Computed values

compound, symmetry, system, method, remark, result
oxygen interstitial (O_i) in a-In-Ga-Zn-O with In:Ga:Zn = 2:3:1, -, mean across sites, DD-PBE0, a learned potential made the glass; not checked against measurements; it may sooner change its charge at some sites; a lower hop is often missed, "lowest single-hop barrier (charge -2, the spare oxide ion moves on) 0.86 eV"
ScAl7N8, Cm, "Ag interstitial, alloy with an ordered atomic arrangement", DFT-r2SCAN, -, QTAIM charge of the Ag atom with the defect in the +3 charge state 0.62 e; QTAIM charge of the Ag atom with the defect in the +2 charge state 0.45 e; QTAIM charge of the Ag atom with the defect in the +1 charge state 0.14 e; QTAIM charge of the Ag atom with the defect in the -1 charge state -0.88 e
baddeleyite-type HfO2, -, "Sn–H complex (Sn_Hf–H_i), net spin moment: 1 μB for charge 0, 0 μB for charge -1, metastable defect configuration for charge 0", HISS, one charge is never the lowest (negative U); it has rearranged away from the named sites; such values missed their lab check, Franck–Condon relaxation energy in charge state 0 after a vertical transition from charge state -1 1.82 eV; Franck–Condon relaxation energy in charge state -1 after a vertical transition from charge state 0 2.03 eV
cubic Y2O3, -, "Fe dopant on an Y site, at the Y site with 6 O neighbors (average distance 2.28 Å), spin moment 3 μB in the +2 charge state and 4 μB in the +1 charge state", DFT-r2SCAN, a lower electronic state was found; such values missed their lab check, "effective vibrational quantum ħΩ at charge +2 along the generalized coordinate Q between charge states +2 and +1 38 meV; Franck–Condon relaxation energy in charge state +1 after a vertical transition from charge state +2 1.26 eV; Huang–Rhys factor for lattice relaxation after the charge-state change +2 → +1, evaluated in charge state +1 33; effective vibrational quantum ħΩ at charge +1 along the generalized coordinate Q between charge states +2 and +1 33 meV"